Lu2TaNbO8 in I-4 was studied in GGA-PBEsol, where its static dielectric constant equals 24.4. MgGeP2 in I-42d (+0.8% uniaxial strain along [001]) was studied in r2SCAN+D3(BJ), where its static dielectric constant equals 10.5. Within r²SCAN, La3YIn4S12 in Pm is found to have a static dielectric constant of 23.1. Ba2Ga2TaNbO10 in P-1 was studied in r²SCAN, where its static dielectric constant equals 31.6. Cs2RbAlF6 in R-3 (on the lattice of Cs2RbRhF6) was studied in r²SCAN, where its static dielectric constant equals 9.4. Within GGA-PBEsol, Cs2SiS3 in C2/m (under uniaxial strain of -2.25% in the [010] direction) is found to have a static dielectric constant of 8.1. 6H-SiC in P63mc (+3% biaxial strain in the (11-20) plane) was studied in r²SCAN, where its static dielectric constant equals 10.2. Measurements on unstrained SiC (6H, P63mc) find a static permittivity of 10 (300 K). Within GGA-PBEsol, InVO4 in I4_1/a is found to have a static dielectric constant of 21.9. RaSrSTe in R3m (under uniaxial strain of +3% in the [0001] direction) was studied in r²SCAN, where its static dielectric constant equals 12.4. Within GGA-PBEsol, CsAg2RhF6 in R-3 (under uniaxial strain of +0.8% in the [11-20] direction) is found to have a static dielectric constant of 7.1. Ca2H2BrI in P4mm was studied in DFT-LDA, where its static dielectric constant equals 8.9. SiGe in P2_1 was studied in r²SCAN, where its static dielectric constant equals 21.7. Within GGA-PBEsol, Ga5Sc3N8 in P3m1 (constrained to the Ga5Al3N8 lattice) is found to have a static dielectric constant of 10.5. Y2OS2 in Ibam was studied in GGA-PBEsol (remark: doubtful), where its static dielectric constant equals 17.9. Within r2SCAN+D3(BJ)-ATM, FrAgCu2TeSe in Cm (superlattice with 1/1 periodicity) is found to have a static dielectric constant of 6.9. NaCaP in F-43m was studied in r2SCAN+D3(BJ), where its static dielectric constant equals 9.1. Within r²SCAN, BaSrBi2S5 in Cm is found to have a static dielectric constant of 51.7. Within GGA-PBEsol, MgSiAsP in I2_12_12_1 (remark: doubtful) is found to have a static dielectric constant of 12.0. Within GGA-PBEsol, SrCu2SiS4 in I-42m ((001) biaxial strain, ε = +1.2%) (remark: doubtful) is found to have a static dielectric constant of 11.3. Na2Ca2AsP in P-4m2 was studied in GGA-PBEsol, where its static dielectric constant equals 10.4. Within r²SCAN, GaAsSSe3 in P1 is found to have a static dielectric constant of 9.7. RbKNaTiOF5 in Imm2 was studied in r²SCAN, where its static dielectric constant equals 7.8. Mg3Zn2Te5 in I-4m2 (uniaxial [001] strain of +2.25%, laterally clamped) was studied in r²SCAN, where its static dielectric constant equals 8.8. Within GGA-PBEsol, BeCd3S2Se2 in R3m (+1% biaxial strain in the (10-10) plane) (remark: doubtful) is found to have a static dielectric constant of 10.4.